DFT results

RPBE run on Ta at the (11-21)[1-100] symmetric tilt grain boundary in hcp Ru, 1.19 solute atoms per nm² (remark: the same calculation in r2SCAN missed its lab check) finished: segregation energy at the most stable site, relative to the most stable site in bulk Ru (negative = bound) = -0.30 eV